1. zero-bias MIM junction of FE Hf0.5Zr0.5O2(001) (Pca2_1) with Mo(110) on both sides, 8-cation-plane ordered-alloy film, bcc Mo electrodes strained to the film's in-plane lattice, abrupt monodomain model, P referenced to cubic fluorite, P pointing up (bottom to top), one O interstitial between cation planes 5 and 6 counted from the bottom, 1 per 79 Å², charge-neutral supercell, layers numbered from the interface P points away from: r²SCAN+rVV10 (remark: not checked against measurements; the added atom left the layer that it was put in; the defect may be spread over several sites) electronic density of states D(E_F) in cation layer 7 0.0071 per eV per cation, electronic density of states D(E_F) in cation layer 8 0.16 per eV per cation
2. short-circuited CoSi2(001)/HfO2(001)/CoSi2(001) capacitor with a ferroelectric Pca2_1 film and Co-terminated electrodes, 8 cation planes thick, fluorite-type CoSi2 strained to fit the film, abrupt single-domain model, polarization counted from cubic fluorite, polarized from bottom to top, with one O moved from the film's outermost layer into the electrode at the top interface, one per 52 Å², neutral cell, planes counted from the interface that the polarization points away from: r²SCAN+rVV10 (remark: not checked against measurements; the electrode is strained by up to 5.6%) electronic density of states D(E_F) in cation layer 7 0.014 per eV per cation, electronic density of states D(E_F) in cation layer 8 0.15 per eV per cation
3. short-circuited VN(111)/Ga0.67Sc0.33N(0001)/VN(111) capacitor with a wurtzite film and N-terminated electrodes, 8 cation layers, cation-ordered alloy with the minority species in zigzag chains, rocksalt-structured VN strained into lattice match with the film, sharp-interface monodomain model, layers indexed from the interface at the tail of P: r²SCAN+rVV10 (remark: not checked against measurements; an electrode reconstructed) electronic density of states D(E_F) in cation layer 7 0.0027 per eV per cation, electronic density of states D(E_F) in cation layer 8 0.015 per eV per cation
4. short-circuited RuAl(110)/Hf0.5Zr0.5O2(001)/RuAl(110) capacitor with a ferroelectric Pca2_1 film, 8 cation planes thick, ordered alloy, CsCl-type RuAl strained to fit the film, abrupt single-domain model, polarization counted from cubic fluorite, with 1/2 F added for each outermost cation at its top interface, polarized away from the top interface, planes counted from the interface that the polarization points away from: r²SCAN+rVV10 (remark: not checked against measurements) electronic density of states D(E_F) in cation layer 7 0.0044 per eV per cation, electronic density of states D(E_F) in cation layer 8 0.080 per eV per cation
5. shorted MIM capacitor with a wurtzite Al0.67Sc0.33N(0001) dielectric and Mo(110) electrodes, 8 cation planes thick, ordered alloy with zigzag chains of the rarer cation, bcc Mo strained to fit the film, single domain, with In in place of all the outermost cations at its top interface, polarized away from the top interface, planes counted from the interface that the polarization points away from: r²SCAN+rVV10 (remark: not checked against measurements; an interface reacted) electronic density of states D(E_F) in cation layer 7 0.012 per eV per cation, electronic density of states D(E_F) in cation layer 8 0.055 per eV per cation
6. shorted MIM capacitor with a wurtzite Al0.67Sc0.33N(0001) dielectric and Pt(111) electrodes, 8 cation planes thick, ordered alloy with zigzag chains of the rarer cation, fcc Pt strained to fit the film, single domain, with 1/3 O added for each outermost cation at its top interface, polarized toward the top interface, planes counted from the interface that the polarization points away from: r²SCAN+rVV10 (remark: not checked against measurements; an interface reacted) electronic density of states D(E_F) in cation layer 7 0.0018 per eV per cation, electronic density of states D(E_F) in cation layer 8 0.029 per eV per cation
7. shorted capacitor of polar (Pca21) Hf0.5Zr0.5O2 (001) on Ti-ended TiN(111) and under RuAl(110), 8 cation planes thick, ordered alloy, rock-salt TiN and CsCl-type RuAl strained to fit the film, abrupt single-domain model, polarization counted from cubic fluorite, polarized away from the top interface, planes counted from the interface that the polarization points away from: r²SCAN+rVV10 (remark: not checked against measurements; the film became distorted at an interface) electronic density of states D(E_F) in cation layer 7 0.045 per eV per cation, electronic density of states D(E_F) in cation layer 8 0.32 per eV per cation
8. a shorted capacitor of polar (Pca21) ZrO2 (001) between CoAl(110) electrodes, 8 cation planes thick, CsCl-type CoAl strained to fit the film, abrupt single-domain model, polarization counted from cubic fluorite, polarized from bottom to top, with one O moved from the film's outermost layer into the electrode at the bottom interface, one per 80 Å², neutral cell, planes counted from the interface that the polarization points away from: r²SCAN+rVV10 (remark: not checked against measurements; the electrode is strained by up to 6.5%) electronic density of states D(E_F) in cation layer 7 0.0039 per eV per cation, electronic density of states D(E_F) in cation layer 8 0.066 per eV per cation